crystal  case  functional  pore expansion, average in-plane shift of the nearest H atoms away from the guest [Å]
one Ne atom on free-standing monolayer h-BN with a triangular nine-atom hole (six B and three N) whose 9 rim atoms each carry one H  at the TS for diffusion through the layer  r2SCAN+rVV10  0.02